1. amorphous WO3 with 4.1 OH per nm² (a model of tungsten's native oxide), bis(ethylcyclopentadienyl)ruthenium adsorbed on a full inhibitor layer of bis(dimethylamino)dimethylsilane (bound by SiMe2(NMe2)2 + 2 H* → SiC4H13N* + C2H7N; 2.0 per nm²), less one molecule per cell,, 1.46 nm² cell, gas at 10 Pa: transition-state theory on r2SCAN+rVV10 (remark: not checked against measurements; one patch of a glass that a learned potential made; with estimated vibrations) log₁₀ of the equilibrium fractional surface coverage of the undissociated molecule at 250 °C, reactions excluded -4.7
2. aqueous conversion of [Cu(C2HO4)(H2O)2] (seesaw, singlet, ligand bound by 2 carboxyl O, protonated at carboxyl O) to [Cu(C2HO4)(H2O)2] (T-shaped, singlet, ligand bound by 1 carboxyl O, protonated at carboxyl O), ligand, in any protonation state: oxalate: ωB97M-V/SMD//B3LYP-D4 with 12 explicit outer waters and a learned potential's vibrations (remark: not checked against measurements; unsure by about 10 kJ/mol) standard Gibbs energy change at 25 °C 24.0 kJ mol⁻¹